Computed values

formula	system	theory	remark	result
bare GaAs (110) substrate	Cl atom (bonded to As of the surface) of reacted ClF3 (split into Cl (on As), F (on As) and 2 × F (on Ga)), coverage 0.74 per nm²	PBEsol ΔSCF on r²SCAN+rVV10 geometries	its lab check passed, but had no case like this; other products may be lower	Cl 2p3/2 core ionization energy (relative to the vacuum level of the surface with no adsorbate, calibrated using one experimental peak) 203.58 eV
fluorinated anatase TiO2(001), with 4.7 terminal F per nm²	etch step *TiF + HCl(g) → *TiF-Cl + H (on 1 O) (HCl splitting its H-Cl bond), 1.28 nm² cell	r²SCAN+rVV10	the saddle covers only a later part of the step	zero-point vibrational energy correction to the barrier from the adsorbed state -0.05 eV; zero-point contribution to the energy of the transition state above the separated reactants -0.01 eV
O2* dissociation to 2 O* on Ir(211) + 1.6 MeCp/nm²	1.82 nm² cell	rev-vdW-DF2	this method missed its lab check on clean surfaces' barriers; no saddle was found on the path	ΔE from the separately adsorbed products to the top of the proposed path 2.63 eV
bare (10-10)-oriented β-Si3N4 surface	Cl atom (in ClH2Si; bonded to Si) of reacted SiH2Cl2 (split into ClH2Si (on N) and Cl (on Si)), coverage 0.76 per nm²	r²SCAN ΔSCF on r²SCAN+rVV10 geometries	its lab check passed, but had no case like this; other products may be lower	Cl 2p3/2 core ionization energy (relative to the vacuum level of the surface with no adsorbate, calibrated using one experimental peak) 205.43 eV